Simulation summary

Calculations on CoFe$_{4}$ in #12 with PBEsol (remark: doubtful) yield a unit-cell parameter a of 7.975 Å, a cell length b of 2.404 Å, a length of lattice vector c of 5.892 Å, a ρ of 9.528 g/cc, a mean nearest-neighbor separation of 2.391 Å and a β angle of the conventional unit cell of 119.4 degrees.
Calculations on a 2D sheet of magnesium diiodide with PBE yield a unit-cell parameter a of 4.201 Å and a geometric thickness (center to center of the outermost atoms) of 3.346 Å.
Calculations on the B$_{C}$ defect in ordered Hf$_{0.5}$Ti$_{0.5}$C in #166 (substituted fraction x = 1/14) with r²SCAN yield a unit-cell parameter a of 3.192 Å, a length of lattice vector c of 15.54 Å, a doped-site bond distance d$_{avg}$, averaged over the 6 nearest neighbours of 2.298 Å and a volumetric strain based on volume per atom of 0.784 %.
Calculations on Al$_{2}$Rh in #123 with r²SCAN yield a unit-cell parameter a of 4.239 Å and a length of lattice vector c of 2.784 Å.
With r²SCAN, we obtain for the Zr$_{Sc}$ defect (site 1 of 2) in In$_{2}$N$_{5}$Sc$_{2}$Y in #160 (16.7% Zr doping) a unit-cell parameter a of 3.299 Å, a length of lattice vector c of 40.13 Å, a doped-site bond distance d$_{avg}$, averaged over the 6 nearest neighbours of 2.261 Å and a volumetric strain based on volume per atom of 0.271 %.
With r²SCAN+D3(BJ), we obtain for the P$_{Se}$ defect (next to 1 Pt and 2 Ti) in PtSe$_{2}$Te$_{2}$Ti in #6 (substituted fraction x = 1/8) a unit-cell parameter a of 6.227 Å, a cell length b of 3.738 Å, a length of lattice vector c of 6.019 Å, a doped-site bond distance d$_{avg}$, averaged over the 3 nearest neighbours of 2.437 Å and a volumetric strain based on volume per atom of -3.835 %.
Calculations on the Bi$_{Si}$ defect in CaF2-type cobalt disilicide (substituted fraction x = 1/16) with PBE yield a unit-cell parameter a of 5.450 Å, a doped-site bond distance d$_{avg}$, averaged over the 4 nearest neighbours of 2.483 Å and a volumetric strain based on volume per atom of 5.123 %.
With PBE, we obtain for Ga$_{5}$InN$_{6}$ in #6 a unit-cell parameter a of 5.682 Å, a cell length b of 3.271 Å, a length of lattice vector c of 8.034 Å, a ρ of 6.088 g/cc, a mean nearest-neighbor separation of 1.978 Å and a β angle of the conventional unit cell of 90.06 degrees.